First-principles data

Formula, Symmetry, Functional, Result
BaMg2Ge2, I4/mmm, r2SCAN, u_rms of Ba along c at 298 K 0.101 angstrom; rms vibrational amplitude of barium in a direction perpendicular to c at 298 K 0.100 angstrom; u_rms of Mg along c at 298 K 0.101 angstrom; rms vibrational amplitude of magnesium in a direction perpendicular to c at 298 K 0.100 angstrom; u_rms of Ge along c at 298 K 0.090 angstrom; rms vibrational amplitude of germanium in a direction perpendicular to c at 298 K 0.096 angstrom
anti-K2NiF4-type Bi₂Ba₄O, -, HSE06 + SOC, intrinsic σ/τ at 300 K 0.00011 ×10¹⁸ per Ω m s; intrinsic σ/τ at 600 K 0.030 ×10¹⁸ per Ω m s; intrinsic σ/τ at 900 K 0.24 ×10¹⁸ per Ω m s